* FeBr3 [R-3]: r2SCAN+U+rVV10 (remark: without LO-TO splitting) maximum zone-center phonon frequency (no LO-TO splitting) 255 cm⁻¹
* KSeO<sub>2</sub>F [#11]: r²SCAN (remark: has imaginary modes; without LO-TO splitting) maximum zone-center phonon frequency (no LO-TO splitting) 908 cm⁻¹
* Na3In2(PO4)3 [C2/c]: r²SCAN (remark: without LO-TO splitting) maximum zone-center phonon frequency (no LO-TO splitting) 1166 cm⁻¹
* RbGeCl3 [P21/m]: r2SCAN+rVV10 (remark: has imaginary modes; without LO-TO splitting) maximum zone-center phonon frequency (no LO-TO splitting) 327 cm⁻¹
* Hf<sub>6</sub>N [#162]: r²SCAN (remark: without LO-TO splitting) maximum zone-center phonon frequency (no LO-TO splitting) 493 cm⁻¹
* ZrTaP<sub>3</sub>O<sub>12</sub> [#161]: r²SCAN (remark: without LO-TO splitting) maximum zone-center phonon frequency (no LO-TO splitting) 1289 cm⁻¹
* L12 Rh<sub>3</sub>V: r²SCAN (remark: without LO-TO splitting) maximum zone-center phonon frequency (no LO-TO splitting) 231 cm⁻¹
* Heusler Rh2MnGe [Fm-3m]: r²SCAN (remark: without LO-TO splitting) maximum zone-center phonon frequency (no LO-TO splitting) 248 cm⁻¹
* Ga<sub>2</sub>InAu<sub>2</sub> [#194]: r²SCAN (remark: without LO-TO splitting) maximum zone-center phonon frequency (no LO-TO splitting) 166 cm⁻¹
* InAsSe [#62]: r2SCAN+rVV10 (remark: without LO-TO splitting) maximum zone-center phonon frequency (no LO-TO splitting) 261 cm⁻¹
* Ca3Co2O6 [C2/c]: r2SCAN+U (remark: without LO-TO splitting) maximum zone-center phonon frequency (no LO-TO splitting) 657 cm⁻¹
* MnCaB<sub>2</sub>O<sub>5</sub> [#14]: r2SCAN+U (remark: without LO-TO splitting) maximum zone-center phonon frequency (no LO-TO splitting) 1448 cm⁻¹